{"formula": "NdN", "sg": "Fm-3m", "case": "(100) slab, terminated by NdN over NdN, from the bulk band edges", "xc": "HSE06 hybrid DFT", "remark": "4f levels left out", "conduction band minimum below the vacuum level [eV]": 2.9}
{"formula": "CsGaTe2", "sg": "C2/c", "case": "(110) slab, terminated by 2 Te over Ga, from the bulk band edges", "xc": "r2SCAN+rVV10", "valence band maximum below the vacuum level [eV]": 4.7}
{"formula": "SrCr2As2", "sg": "I4/mmm", "case": "(101) surface, ending in As over Cr", "xc": "r2SCAN meta-GGA", "surface relaxation Δz of the outer As atoms (relative to the slab center, outward positive) [Å]": -0.01}
{"formula": "Ba2TiSnO6", "sg": "Fm-3m", "case": "K atom occupying a Ba lattice site, optimal growth conditions for forming the defect", "xc": "r2SCAN with HSE06 band edges", "remark": "further charges may be stable", "formation energy at the VBM for charge state +1 [eV]": 1.67, "formation energy at the VBM for charge state 0 [eV]": 1.67, "formation energy at the VBM for charge state -1 [eV]": 2.13}
{"formula": "tetragonal LaFeAsO", "case": "(113) slab, terminated by Fe2As1.5 (out of Fe2As2) over La and, on the other side, terminated by 0.5 As (out of Fe2As2) over La", "xc": "r2SCAN meta-GGA", "γ_avg [J/m^2]": 1.12, "unoccupied surface-state position below the conduction band edge [eV]": 0.16, "half the trace of the mean surface stress tensor (tensile positive) [N/m]": 0.3}
{"formula": "Ir0.746Ag0.254", "sg": "Fm-3m", "case": "random-alloy phase", "xc": "r2SCAN meta-GGA", "heat of formation [eV per atom]": 0.3}
{"formula": "HfZrO4", "sg": "Pc", "case": "La on Hf's site next to Mg on Hf's site, an ordered alloy", "xc": "HSE06 hybrid DFT", "metastable (-1/-2) CTL above the VBM [eV]": 1.99, "metastable (-1/-2) CTL below the CBM [eV]": 3.59, "metastable (-2/-3) CTL above the VBM [eV]": 1.44, "metastable (-2/-3) CTL below the CBM [eV]": 4.14}
{"formula": "α-AgF2", "sg": "Pbca", "case": "(010) slab, terminated by F over Ag", "xc": "r2SCAN meta-GGA", "magnetic moment within the atomic spheres of the uppermost Ag atoms [μ_B]": 0.48}
{"formula": "In3S4", "sg": "Fd-3m", "case": "neutral missing In atom, 8a position, fractional coordinates 0.12, 0.12, 0.12, indium-rich environment", "xc": "r2SCAN meta-GGA", "remark": "Another defect let the crystal relax to a form that is 10 meV per atom lower, so the crystal may be unstable, though in a metal so small a gain may come from the sampling of k-points", "energy of formation with atoms fixed at their unrelaxed positions [eV]": -0.46}
{"formula": "V0.375Ti0.625O2", "sg": "Pmma", "case": "random-alloy phase", "xc": "r2SCAN+U", "remark": "The cell didn't keep the structure that is given, since the atoms of one kind of site moved 0.10 Å together, so its values are those of a distorted form", "volume [Å^3/atom]": 10}
{"formula": "PtIn6Ge2O9", "sg": "Fm-3m", "case": "H at an interstitial site, optimal growth conditions for forming the defect", "xc": "r2SCAN with HSE06 band edges", "defect formation enthalpy with the Fermi energy at midgap [eV]": 1.32}
{"formula": "SrInYO4", "sg": "Pnma", "case": "random-alloy phase", "xc": "r2SCAN meta-GGA", "heat of formation [eV per atom]": -2.9}
{"formula": "MgTa2O6", "sg": "Pbcn", "case": "N atom occupying an O lattice site, Wyckoff position 8d at (0.24, 0.37, 0.42), chemical potential limit that minimizes the defect formation energy", "xc": "r2SCAN with HSE06 band edges", "defect formation enthalpy with the Fermi energy at midgap [eV]": 1.64}
{"formula": "Ba2SrTeO6", "sg": "R-3", "case": "F on O's site, in the growth that favours it most", "xc": "r2SCAN with HSE06 band edges", "defect formation enthalpy with the Fermi energy at midgap [eV]": 0.89}
{"formula": "KIO4", "sg": "I41/a", "case": "F on O's site", "xc": "r2SCAN with HSE06 band edges", "zero-phonon line for hole capture in charge state 0 [eV]": 2.38, "Franck-Condon shift d_FC for capture of a hole by a center of charge 0 [eV]": 1.67, "mean phonon energy ħω for hole capture at q = 0 [meV]": 32, "HR factor S, lower limit (h⁺ capture, charge state 0)": 52.3, "classical hole capture barrier from the configuration coordinate diagram (initial charge 0) [eV]": 0.08}
{"formula": "ZnO", "case": "O vacancy (V_O) diffusion, doubly positive", "xc": "RPA+ on HSE06's orbitals", "remark": "not checked against measurements", "E_m (shortest jump, 3.21 Å) [eV]": 1.64}
{"formula": "Cu2InAlTe4", "sg": "I-4", "case": "(110) slab, terminated by Te over CuAl, from the bulk band edges", "xc": "r2SCAN+rVV10", "valence band maximum below the vacuum level [eV]": 4.9}
{"formula": "double perovskite Sr2SmSbO6", "case": "Si atom occupying a Sb lattice site", "xc": "r2SCAN with HSE06 band edges", "remark": "further charges may be stable; 4f levels left out", "(0/-1) CTL above the VBM [eV]": 1.63, "(0/-1) CTL below the CBM [eV]": 4.00}
{"formula": "L21-Ni2TiAl", "case": "(111) slab, terminated by a half layer of Ni over Ti", "xc": "r2SCAN meta-GGA", "vacuum work function [eV]": 3.9}
{"formula": "C11H18CdO10", "sg": "P-1", "case": "(100) slab, terminated by O over H (out of CH2O), O, CH (out of CH2O), HO (out of CH2O), CHO (out of CH2O) and H, from the bulk band edges", "xc": "HSE06 hybrid DFT", "conduction band minimum below the vacuum level [eV]": 1.5}
{"formula": "C14H12Br2N2Pb", "sg": "C2/c", "case": "(20-1) surface, ending in Br (out of HBr) over H, H, H (out of HBr), PbC14N2H6, HBr, H, H, H, H, HBr and PbC14N2H6, from the bulk band edges", "xc": "HSE06 hybrid DFT", "conduction band minimum below the vacuum level [eV]": 3.6}
{"formula": "olivine-type Mg2SiSe4", "case": "P atom occupying a Si lattice site", "xc": "r2SCAN with HSE06 band edges", "remark": "further charges may be stable", "free-to-bound emission linewidth at 300 K (hole capture in charge state -1) [eV]": 0.51}
{"formula": "CaFe2O4-type SrY2O4", "case": "hole self-trapping", "xc": "r2SCAN meta-GGA", "E_trap [eV]": 0.48, "trap level above the valence band edge [eV]": 1.48, "structural distortion energy ΔE_dist [eV]": 1.00}
{"formula": "Ga8BiAs7", "sg": "F-43m", "case": "neutral missing Ga atom, lattice site 16e, (x, y, z) = (0.13, 0.13, 0.13), at the Ga-rich chemical potential", "xc": "r2SCAN meta-GGA", "defect formation enthalpy ΔH_f [eV]": 2.1}